DFT results

Compound; System; Functional; Remark; Result
β-Si3N4(0001) with 6.0 OH/nm² and 6.0 NH/nm²; band of the symmetric C-H stretch of CH3 bonded to N (6 modes per cell) at the reacting site after the step O-H* + Hf(NMe2)4 → O-Hf(NMe2)3* + HNMe2, 1.5 nm² cell; rev-vdW-DF2; "not checked against measurements; the product may have lower forms"; surface-normal component of the infrared intensity per cell 76 km/mol
pristine Si(001)(2×1); band of the wag of SiH2 bonded to Cl and Ge (one mode per cell) at the reacting site after the step SiH3Cl(g) → SiH2Cl* + H* (at the two atoms of one dimer (bare Si and bare Ge)), 2.4 nm² cell; r2SCAN+rVV10; "not checked against measurements; the product may have lower forms"; surface-normal component of the infrared intensity per cell 62 km/mol
a-SiO2 with 4.1 surface OH sites per nm²; "band of the Si-O stretch of O bonded to Ru and Si (mixed with the Si-O stretch of OH bonded to Si; one mode per cell) at the reacting site before the step O-H* + O-Ru(EtCp)* → (O)2Ru* + EtCpH (earlier: Ru(EtCp)(dmpd) binds at O-H and loses dmpd as Hdmpd; dmpd = 2,4-dimethylpentadienyl), 1.5 nm² cell"; DFT (PBEsol); "not checked against measurements; one small patch, and a learned potential made the glass"; surface-normal component of the infrared intensity per cell 7.9 km/mol
amorphous InGaZnO4 with 6.9 OH per nm²; band of the torsion of OH bonded to Ga (one mode per cell) at the reacting site before the step O-H* + SiH3(NiPr2) → O-SiH3* + HNiPr2, 1.2 nm² cell; r2SCAN+rVV10; "not checked against measurements; one small patch, and a learned potential made the glass"; surface-normal component of the infrared intensity per cell 22 km/mol
Ru(0001) with 0.25 ML of O in hcp hollows, (2×2); band of the symmetric C-H stretch of CH3 bonded to Al (one mode per cell) at the reacting site after the step AlMe3 → AlMe2* + Me*, 1.0 nm² cell; rev-vdW-DF2; "not checked against measurements; the product may have lower forms"; surface-normal component of the infrared intensity per cell 5.1 km/mol
hydroxylated α-Al2O3(0001), with 15.3 bridging OH per nm²; "band of the Hf-O stretch of OH bonded to Hf (mixed with the symmetric Al-O stretch of OH bonded to two Al and Hf; one mode per cell) at the reacting site after the step O-HfCl3* + H2O → O-HfCl2(OH)* + HCl (earlier: HfCl4 binds at O-H and loses Cl as HCl), 1.4 nm² cell"; rev-vdW-DF2; "not checked against measurements; the product may have lower forms; less sure, as it couples to atoms that were held"; surface-normal component of the infrared intensity per cell 17 km/mol
(NH2 + H)/AlN(10-10) at full coverage (one NH2 atop each surface Al, one H atop each surface N); "band of the rock of NH2 bonded to Al (mixed with the Al-N stretch of NH2 bonded to Al; the lower in wavenumber of 2 such; 2 modes per cell) at the reacting site before the step N-H* + N-Hf(NH2)3* → (N)2Hf(NH2)2* + NH3 (earlier: HfCl4 binds at N-H and loses Cl as HCl, then NH3 replaces the grafted group's Cl with NH2, releasing HCl (three times)), 0.9 nm² cell"; DFT (PBEsol); "not checked against measurements; another conformer than in r2SCAN+rVV10"; surface-normal component of the infrared intensity per cell 17 km/mol
clean (111) surface of aluminum; band of the umbrella of CH3 bonded to N (2 modes per cell) at the reacting site after the step SiMe3* → SiMe2* + Me* (earlier: SiMe3(NMe2) dissociates at its bond to NMe2), 1.1 nm² cell; r2SCAN+rVV10; "not checked against measurements; the product may have lower forms"; surface-normal component of the infrared intensity per cell 0.0 km/mol
clean Si0.25Ge0.75(001) with the 2×1 reconstruction; band of the scissor of PH2 bonded to Si (one mode per cell) at the reacting site after the step PH3(g) → PH2* + H* (at the two atoms of one dimer (bare Si and bare Si)), 2.5 nm² cell; r2SCAN+rVV10; "not checked against measurements; the product may have lower forms"; surface-normal component of the infrared intensity per cell 2.9 km/mol
bare Mo(110); "band of the twist of NH2 bonded to Mo and N (mixed with the rock of NH2 bonded to Mo and N; one mode per cell) at the reacting site after the step N2H4 → NHNH2* + H* (N2H4 dissociates at a bond to H), 1.1 nm² cell"; rev-vdW-DF2; "not checked against measurements; the product may have lower forms"; surface-normal component of the infrared intensity per cell 0.0 km/mol
hydroxylated monoclinic HfO2(-111), with 2.3 terminal OH and 2.3 bridging OH per nm²; "band of the bend of OH bonded to two Hf (the higher in wavenumber of 2 such; 2 modes per cell) at the reacting site before the step O-H* + MoOCl4 → O-MoOCl3* + HCl, 1.3 nm² cell"; DFT (PBEsol); "not checked against measurements; other bonds also changed, which the equation doesn't show; rough, from few k-points"; infrared intensity per cell, sum of the two in-plane polarizations 220 km/mol